Simulation summary

At the r2SCAN molecular dynamics level, the As recoil in ordered In0.5Ga0.5As (ZB with CuAu ordering, 2 Ga + 2 In nearest neighbours, 144-atom cell, 0 K, PKA direction [0.53 -1 -0.79], 57° off the nearest-neighbour bond, straight-line miss distance 1.5 Å at the In atom 4.7 Å ahead, single run at 11.9 eV) shows an excess potential energy over the defect-free crystal at t = 7.09 fs of 0.57 eV, an excess potential energy over the defect-free crystal at t = 9.17 fs of 0.87 eV, an excess potential energy over the defect-free crystal at t = 13.43 fs of 1.53 eV, an excess potential energy over the defect-free crystal at t = 17.82 fs of 2.14 eV, an excess potential energy over the defect-free crystal at t = 27.02 fs of 2.91 eV and an excess potential energy over the defect-free crystal at t = 41.72 fs of 4.28 eV.